DFT results

crystal  space group  system  theory  remark  result
rearranged form of α-cristobalite SiO2(101) with NH2  -  recoil ejection of O from the surface, single trajectory, O bonded to 2 Si atoms of the slab and 2.29 Å lower than the highest atom, given 12.33 eV of kinetic energy along the outward normal, 1.63 nm² supercell, T = 0 K  r2SCAN molecular dynamics  -  restoring force on the oxygen atom at t = 4.52 fs 5.90 eV/Å; restoring force on the oxygen atom at t = 9.71 fs 7.36 eV/Å; restoring force on the oxygen atom at t = 15.21 fs 4.98 eV/Å; restoring force on the oxygen atom at t = 23.78 fs 1.69 eV/Å; restoring force on the oxygen atom at t = 34.28 fs 0.98 eV/Å; restoring force on the oxygen atom at t = 44.78 fs 0.52 eV/Å
ScAu2  I4/mmm  -  PBEsol + Boltzmann transport with electron-phonon scattering  the same calculation in r2SCAN missed its lab check on Hall coefficients for a constant mean free path  ordinary Hall effect (OHE) coefficient in a weak a-axis magnetic field at 295 K (negative for electrons) -1.62 ×10⁻¹⁰ m³/C; 295 K low-field ordinary Hall coefficient (B along c, electrons negative, holes positive) 2.77 ×10⁻¹⁰ m³/C; 295 K ordinary Hall coeff. (low field, avg. over directions, − for electrons, + for holes) -0.156 ×10⁻¹⁰ m³/C
ZnS (wurtzite), Mg content 8.33% of cation sites  -  no applied stress, one SQS realization with cell contents Zn<sub>44</sub>Mg<sub>4</sub>S<sub>48</sub>  r2SCAN+rVV10  not checked against measurements  √(C<sub>33</sub>^D/ρ) 6.11 km s⁻¹
gaseous CrH2⁺  -  sextet, rearranged, cation of: chromium dihydride  ωB97X-D3(BJ)  -  zero-point vibrational energy 0.344 eV
P4mm PbTiO<sub>3</sub>(001) ferroelectric capacitor with RuO<sub>2</sub>-terminated SrRuO<sub>3</sub>(001) top and bottom electrodes in short circuit  -  film: 17 cation layers, termination: PbO, biaxial strain: -1%, electrodes: SrRuO<sub>3</sub> (cubic perovskite) strained to the film, model: abrupt single-domain  RPBE on r2SCAN+rVV10 geometries  the same calculation in HSE06 missed its lab check; sensitive to spin; carriers spilled into the film in r2SCAN+rVV10, so barriers and fields reflect a pinned band edge, not the interface  n-type SBH (polarization away from the interface) 1.18 eV; electron SBH at the interface on the head side of the polarization vector -0.20 eV; hole SBH at the interface on the tail side of the polarization vector 0.56 eV; hole Schottky barrier height with polarization pointing toward the interface 1.94 eV
phosphosilicate glass (PSG) with P:Si = 1:8 (Si<sub>32</sub>P<sub>4</sub>O<sub>74</sub> model)  -  reaction P=O + NH3 → P(NH2)-OH of one molecule with one P=O bond, at one 1.45 Å bond picked for a low transition state and for a low product, with the attacked P bonded to 4 O, and the double bond's O to 1 P  transition-state theory on r2SCAN+rVV10  not checked against measurements; the glass is a bond-switching model; other bonds change too; includes the molecule's move from another atom, where it may react more easily; no tunnelling or back reaction  log10 prefactor (s⁻¹, incl. ZPE term, 25 °C) 15.9; log10 of the rate constant in s⁻¹ from the pre-reaction complex at 400 °C -0.4; log10 prefactor (s⁻¹, incl. ZPE term, 400 °C) 14.6; log10 of the rate constant in s⁻¹ from the pre-reaction complex at 900 °C 5.6; log10 prefactor (s⁻¹, incl. ZPE term, 900 °C) 14.2
clean Ru(0001)  -  reaction MoCp2H2 → C10H11Mo* + H* (by C-H scission; MoCp2H2 = bis(cyclopentadienyl)dihydridomolybdenum), in-plane cell area 1.01 nm²  rev-vdW-DF2//r2SCAN+rVV10  r2SCAN+rVV10 missed its lab check on barriers; crowded by its periodic images  E<sub>TS</sub> relative to the separated reactants -2.95 eV
organosilicate glass (SiCOH) with one methyl group to three Si (modelled as Si30C10O55H30)  -  reaction Si-CH3 + HF → Si-F + CH4 of one molecule with one Si-CH3 bond, at one 1.83 Å bond picked as typical, with the attacked Si bonded to 3 O and 1 C, and the leaving C to 3 H and 1 Si at angles of 110°, 110° and 112° to the bond, with the molecule beside it, before it reacts  r2SCAN+rVV10  the glass is a bond-switching model  Bader atomic charge Q of the attacked silicon centre 3.16 e; q<sub>Bader</sub>(leaving C) -0.82 e; Bader charge of the fluorine from the molecule -0.80 e; atoms-in-molecules (AIM) net charge of the transferred hydrogen 0.75 e
the reaction Ir(acac)* + H* → Ir* + Hacac* on Ir(211)  -  Hacac: acetylacetone (enol), acac: acetylacetonate  RPBE//rev-vdW-DF2  this method puts whole depositions too far uphill  reaction energy for separately adsorbed reactants and products 0.46 eV
an isolated pair of neutral Cu and Hg atoms  -  lowest electronic state found, classical scattering by the repulsive part of the potential, Hg striking Cu at rest, by laboratory energy  scalar-relativistic r2SCAN  not checked against measurements  nuclear stopping cross section at 416 eV 711 eV Å²; nuclear stopping cross section at 1247 eV 1360 eV Å²; nuclear stopping cross section at 4157 eV 2550 eV Å²; nuclear stopping cross section at 12470 eV 4290 eV Å²
monoclinic (P21/c) ZrO2 with Ta on 6.25% of the cation sites and N on 3.12% of the anion sites  -  stress-free, one quasi-random Zr30Ta2O62N2 cell  r2SCAN+rVV10  -  effective coordination of Ta atoms 6.4; d<sub>mean</sub>(Ta), bond length 2.059 Å; effective coordination of Zr atoms 6.7; d<sub>mean</sub>(Zr), bond length 2.143 Å; effective coordination of O atoms 3.4; d<sub>mean</sub>(O), bond length 2.138 Å
a Ga dangling bond (backed by three N) near the interface of Al2O3 on Al0.25Ga0.75N(0001)  -  0.9 Å into the Al0.25Ga0.75N from interface 1, the Ga face, (0001), of Al0.25Ga0.75N against Al2O3, total charge 0, reaction: Ga-H + HF → Ga-F + H2  HSE06  one path at one site in one model; an end point may not be fully relaxed; the products have a lower arrangement; not checked against measurements  activation energy of the reverse reaction 0.85 eV; reaction energy (negative = exothermic) -0.52 eV
bare Au(111)  -  ordered monolayer of the alkyne C20H38 (R-C≡CH → RCC* + ½ H2, R = octadecyl), 5.49 molecules per nm², 2 per cell  BEEF-vdW on rev-vdW-DF2 geometries  this kind of calculation missed its lab check; such changes were mostly too negative; without the herringbone reconstruction  coating-induced work function change -2.01 eV
IrSi  Pnma  free-standing 0.47 nm diameter [010] nanowire, 4 atoms per repeat, as Ir2Si2  RPBE on rescaled r2SCAN geometries  not checked against measurements  formation energy per atom relative to the parent bulk crystal at 0 K 1.405 eV per atom; effective surface energy γ<sub>eff</sub> at 0 K (excess energy per nominal area) 1.83 J m-2
3R-stacked bilayer WSe<sub>2</sub> (AbA BcB)  -  ε<sub>xx</sub> = ε<sub>yy</sub> = +2%, atomic planes listed from the bottom, A/B/C for anions and a/b/c for cations  HSE06 on r2SCAN+rVV10 geometries  not checked against measurements  valence band edge E<sub>v</sub> at the zone centre relative to the vacuum above the top surface -5.319 eV; fraction of the VBM probability density in layer 1 from the bottom 46 %; fraction of the VBM probability density in layer 2 from the bottom 54 %; conduction band edge at K with respect to the vacuum level above the slab -3.877 eV; layer-projected weight of the conduction band minimum (CBM) on layer 1 from the bottom 100 %; layer-projected weight of the conduction band minimum (CBM) on layer 2 from the bottom 0.00 %
amorphous Ga2O3  -  Ga atom (bonded to 5 O; 3.93 Å from the defect) at an O vacancy holding one H (charge -1; as H on metal; the missing O was bonded to 3 Ga; nearest metals Ga at 1.7 Å, Ga at 1.8 Å, Ga at 2.5 Å, Ga at 3.0 Å and Ga at 3.7 Å)  LAK on r2SCAN geometries  such values missed their lab check; a learned potential made the glass; metals trap two of the electrons, and in HSE06 such forms are almost never as stable as charge +1  ⁷¹Ga QCC (C_Q) 12.2 MHz
interstitial H near the interface of pseudomorphic Al0.5Ga0.5N on GaN(0001)  -  5.3 Å into the GaN from interface 1, the Ga face, (0001), of GaN against Al0.5Ga0.5N, bonded to 1 N at charge +1, bonded to 3 Ga at charge -1  HSE06  one site in one model  total spin moment in charge state 0 1 μB; partial charge of the hydrogen atom from intrinsic atomic orbitals, charge state 0 0.05 e; peak single-atom spin from Hirshfeld population analysis, on H, in the 0 charge state 0.36 μB
Si(100)-(2×1) with H-Si-Si-H surface dimers (one H per dimer atom)  -  reaction Si-H* + Ru(cymene)(chd) → Si-Ru(cymene)(chd·H)* (Ru(cymene)(chd) = (1,3-cyclohexadiene)(p-cymene)ruthenium), in-plane cell area 1.18 nm²  optB88-vdW//r2SCAN+rVV10  r2SCAN+rVV10 missed its lab check on barriers; a lower path may exist; the saddle covers only part of the step  E<sub>TS</sub> relative to the separated reactants 0.36 eV
reaction RuF5* + Si* → RuF4* + SiF* on Ru/Si-terminated CsCl-type RuSi(110)  -  -  harmonic transition-state theory on optB88-vdW//rev-vdW-DF2  the same calculation in rev-vdW-DF2 missed its lab check on barriers; the barrier may be too low, as DFT didn't follow the whole path  log10(k<sub>f</sub>/s⁻¹) at 200 °C, per site at unit coverages 0.2; log10(k<sub>f</sub>/s⁻¹) at 300 °C, per site at unit coverages 1.9; log10(k<sub>f</sub>/s⁻¹) at 400 °C, per site at unit coverages 3.0; log10(k<sub>rev</sub>/s⁻¹) at 300 °C, per site at unit coverages -9.3
wurtzite Al0.67Sc0.33N with Gd on 4.17% of the cation sites  -  stress-free, one quasi-random Al30Sc16Gd2N48 cell, single domain  PBEsol  not checked against measurements  e33 piezoelectric coefficient 2.76 C/m²; e31 piezoelectric coefficient -0.77 C/m²; e15 piezoelectric coefficient -0.26 C/m²; e31,f piezoelectric coefficient of a substrate-clamped film -2.83 C/m²
alpha-Al2O3  R-3c  Sb on Al's site, charge -3, spin 1/2, about C1 symmetry, nucleus: O with 3 Al at 1.77 to 1.92 Å and 1 Sb at 2.12 Å, 2.12 Å from the atom with the most spin  PBEsol on HSE06 geometries  this charge is never the stable one  ¹⁷O A<sub>iso</sub> -22.6 MHz; anisotropic part b of the ¹⁷O hyperfine interaction (A∥ = a<sub>iso</sub> + 2b) -6.38 MHz; ¹⁷O quadrupolar coupling constant C<sub>Q</sub> -1.94 MHz; ∫(ρ↑ − ρ↓) dV over the atom's Voronoi cell 0.050 electrons
As in place of one Si atom 3.1 Å below the Si-terminated C54-TiSi2(111) surface  -  axes a < b < c  BEEF-vdW on rescaled rev-vdW-DF2 geometries  the same calculation in rev-vdW-DF2 missed its lab check on pure metals; the clean surface is partly reconstructed  reaction energy of As-for-Si substitution by AsH<sub>3</sub> gas, with 3/2 H<sub>2</sub>(g) and solid Si as by-products -0.45 eV; segregation energy relative to the equivalent site 4.4 Å below the surface (negative if this site is favored) 0.03 eV
SiF(ads) + H(ads) → HF(ads) + Si(ads) on Si-terminated TaSi<sub>2</sub>(10-12)  -  -  optB88-vdW//rev-vdW-DF2  not checked against measurements  reaction energy for separately adsorbed reactants and products 1.49 eV
NH<sub>2</sub>/NH-terminated amorphous Si<sub>3</sub>N<sub>4</sub> (4.3 NH<sub>2</sub>/nm², 4.3 NH/nm²)  -  reaction [C5H7O2]* + TiCl4 → Cl* + [C5H7O2]TiCl3 at a full inhibitor layer of acetylacetone (enol) (bound by Hacac + NH2* → C5H7O2* + NH3; 3.4 per nm²), less one molecule per cell,, in-plane cell area 1.16 nm²  r2SCAN+rVV10  not checked against measurements; its edge-sharing tetrahedra may be unusually reactive; one patch of a glass that a learned potential made; the slab has a lower form  E<sub>TS</sub> relative to the separated reactants 1.63 eV; reaction barrier from the adsorbed state 2.76 eV; final-state energy with products adsorbed, relative to reactants at infinite separation 0.03 eV; reaction energy including product desorption, relative to the separated reactants -0.17 eV